r2SCAN + T-matrix and Boltzmann transport gives a manganese-for-silicon substitution in beta-SiC (defect conc. 1E20/cm³, zero charge, 3 unpaired e⁻) (remark: this method missed its lab check; leaves out scattering by the defect's spin or reorientation; rough, as its electronic state depends on the k-points; rough, as an atom is too loosely held to be harmonic; sensitive to a small gap between the defect's levels) a lattice thermal conductivity at 300 K with defect scattering from the mass difference only of 327 W/m·K and a lattice thermal conductivity at 300 K with defect scattering from force-constant changes only of 94.9 W/m·K.